Compound & Space group & System & Functional & Net magnetic moment [μB per atom] \\
\hline
RhCo2Ni & I4/mmm & (100) surface, 3.6 Å film & DFT (r2SCAN) & 1.52 \\